Calculated properties

Zn₂CuBa (space group R3̄m, no. 166) by PBEsol -> bulk modulus 48 GPa